First-principles data

DD-RSH-CAM predicts that the point defect N_O in Pr₅Si₂O₈(SeO₃)₃F (space group P-1) (site multiplicity 2, Wyckoff letter i, coordinates 0.36, 0.67, 0.09) (remark: further charges may be stable; 4f levels left out) has a transition level above valence band (+1/-1) of 3.22 eV and a transition level below conduction band (+1/-1) of 3.95 eV.

PBE0 predicts that the point defect N_O in m-zirconium oxide has a transition level above valence band (+5/+4) of 1.22 eV, a transition level above valence band (+4/+2) of 1.86 eV and a transition level above valence band (+2/-1) of 2.20 eV.

HSE06 predicts that the point defect Zn_Ge in ilmenite-type zinc metagermanate has a transition level above valence band (0/-1) of 1.23 eV, a transition level below conduction band (0/-1) of 3.19 eV, a transition level above valence band (-1/-2) of 1.63 eV and a transition level below conduction band (-1/-2) of 2.79 eV.

PBE0 predicts that La on Zr's site next to W on Hf's site in HfZrO4 (space group Pc) (an ordered alloy) (remark: some electrons of La_Zr–W_Hf(-4) may be the host's own; some electrons of La_Zr–W_Hf(-5) may be the host's own; La_Zr–W_Hf(-5) may not be converged) has a transition level above valence band (-4/-5) of 5.89 eV.

r2SCAN with HSE06 band edges gives the point defect Hᵢ in Sr₂YAg₅S₆ (space group C2/m) a transition level above valence band (+1/-1) of 1.52 eV and a transition level below conduction band (+1/-1) of 0.77 eV.

r2SCAN with HSE06 band edges predicts that the point defect S_P in BaSi₇P₁₀ (space group P1) (1a position with (x, y, z) = (0.54, 0.17, 0.91)) has a transition level above valence band (+1/0) of 1.35 eV and a transition level below conduction band (+1/0) of 0.03 eV.

HSE06 predicts that S on Zn's site in CdZnS2 (space group Pna21) has a transition level above valence band (+2/+1) of 0.25 eV, a transition level below conduction band (+2/+1) of 2.44 eV, a transition level above valence band (+1/0) of 0.73 eV, a transition level below conduction band (+1/0) of 1.96 eV, a transition level above valence band (0/-1) of 1.99 eV and a transition level below conduction band (0/-1) of 0.70 eV.

DD-RSH-CAM predicts that the point defect Mg_In in InGa₂Sb₃ (space group Cc) has a transition level above valence band (0/-1) of 0.01 eV and a transition level below conduction band (0/-1) of 0.72 eV.